At the GGA-PBEsol level, NiPd (R-3m) (-2% isotropic strain within the (0001) plane) shows a calculated energy band gap of 0.00 eV. According to PBEsol0, GaIn$_{5}$As$_{6}$ (P-4m2) (under 0.5 GPa pressure) has a calculated energy band gap of 1.11 eV. At the GGA-PBEsol level, In$_{3}$BN$_{4}$ (Pm) (remark: doubtful: the gap is so narrow that the bands may be crossed or inverted) shows a calculated energy band gap of 0.05 eV. According to r²SCAN, PbSbO$_{3}$ (Pm-3m) has a calculated energy band gap of 0.00 eV. At the GGA-PBEsol level, ordered CdS$_{0.5}$Se$_{0.5}$ (R3m) (+1% isotropic strain within the (0001) plane) shows a calculated energy band gap of 0.61 eV. According to revPBE, ordered Al$_{0.75}$Ga$_{0.25}$Se (I422) (under 3 GPa pressure) has a calculated energy band gap of 0.00 eV. According to RPBE, sodium lanthanum titanate (P4/mmm) (+2% isotropic strain within the (110) plane) has a calculated energy band gap of 1.91 eV. At the PBE+D3(BJ) level, ZrSnS2Se2 (Pm) (+1.2% biaxial strain in the (100) plane) shows a calculated energy band gap of 0.00 eV. At the DFT-LDA level, PtNi6 (C2/m) (spins ferromagnetic) shows a calculated energy band gap of 0.00 eV. According to HSE06@PBE, cubic CsTlCl3 (Fm-3m) has a calculated energy band gap of 1.00 eV. In experiments on CsTlCl3 (double perovskite), the band gap is 2.5 eV (indirect). At the HSE06@PBE level, 1T-SnSe2 (P-3m1) shows a calculated energy band gap of 0.92 eV. Experimentally, it has a band gap of 1.0 eV. At the r²SCAN level, GaFeBi$_{2}$O$_{6}$ (R3) shows a calculated energy band gap of 1.71 eV. According to GW (G₀W₀@PBE), aluminium niobate (P-4m2) has a calculated energy band gap of 3.47 eV. According to GGA-PBE, SnAgLa$_{3}$S$_{7}$ (P6$_{3}$) has a calculated energy band gap of 1.96 eV. According to revTPSS, ordered Ta$_{0.5}$Nb$_{0.5}$C (P4/mmm) has a calculated energy band gap of 0.00 eV. At the B3LYP level, rubidium niobate (P4mm) (at the lattice parameters of KNbO$_{3}$) shows a calculated energy band gap of 3.24 eV. According to GGA-PBEsol, ordered ZrGe$_{0.5}$Si$_{0.5}$S (P-4m2) (+1.6% isotropic strain within the (001) plane) has a calculated energy band gap of 0.00 eV. At the r²SCAN level, MnFe2Pd4Ni5 (Pmm2) (+1% biaxial strain in the (001) plane) shows a calculated energy band gap of 0.00 eV. At the GGA-PBE level, PtCrS$_{4}$ (P2/m) (+1.5% axial strain along [001] at fixed cross-section) shows a calculated energy band gap of 0.00 eV. At the HSE level, PbAs$_{2}$Se$_{2}$Te$_{2}$ (R-3m) shows a calculated energy band gap of 0.55 eV. At the GGA-PBE level, orthorhombic tridymite (silicon dioxide) (C222$_{1}$) (-1.6% isotropic strain within the (100) plane) shows a calculated energy band gap of 6.35 eV. When unstrained SiO2 (phase not stated) is measured, the band gap is 9.0 eV (indirect). At the HSE level, Cs2AgBiBr6 (Fm-3m) (-2.4% biaxial strain in the (001) plane, other dimensions held) shows a calculated energy band gap of 1.87 eV. As measured, unstrained Cs2AgBiBr6 (double perovskite, Fm-3m) has a band gap of 2.19 eV. At the revPBE+D3(BJ) level, GeSn5N8 (Pm) shows a calculated energy band gap of 0.18 eV. At the HSE06@PBE level, GaSe (C2/m) shows a calculated energy band gap of 1.37 eV. When GaSe (phase not stated) is measured, the band gap is 2.03 eV.